## LiRh2Al in #225
r²SCAN results
E_form: -0.69 eV/atom